First-principles data

| crystal | symmetry | case | theory | remark | ΔE_f (q = +2, E_F = E_VBM) at a hydrostatic volume change ΔV/V_0 = -1.5% [meV] | ΔE_f (q = +2, E_F = E_VBM) at a hydrostatic volume change ΔV/V_0 = +1.5% [meV] | change in defect formation energy at -2% biaxial strain in the (001) plane for charge state +2, with the Fermi level at the VBM [meV] | change in defect formation energy at +2% biaxial strain in the (001) plane for charge state +2, with the Fermi level at the VBM [meV] | formation energy relative to the unstrained crystal at -1% strain under [100] uniaxial stress, charge +2, Fermi energy at the valence band edge [meV] | formation energy relative to the unstrained crystal at +1% strain under [100] uniaxial stress, charge +2, Fermi energy at the valence band edge [meV] |
|---|---|---|---|---|---|---|---|---|---|---|
| HfZrO4 | Pc | N on O's site, an ordered alloy, in its lowest form at each charge | HSE06 hybrid DFT | the supercell may bias an open shell's anisotropy; not checked against measurements | 126 | -132 | 180 | -196 | 25 | -25 |